Computed values

Y3Cd4Al2 (space group C2/m) by PET-OMat-S (machine-learned potential) → shear modulus (Hill average) 39.03 GPa, Young's modulus (Hill average) 96.94 GPa, Poisson's ratio (Hill average) 0.242, longitudinal speed of sound in a polycrystal 4.367 km/s, transverse speed of sound in a polycrystal 2.549 km/s, elastic Debye temperature 293.2 K
CdZrO3 (cadmium zirconate) (space group Pnma), under 20 GPa by LDA → calculated band gap 2.95 eV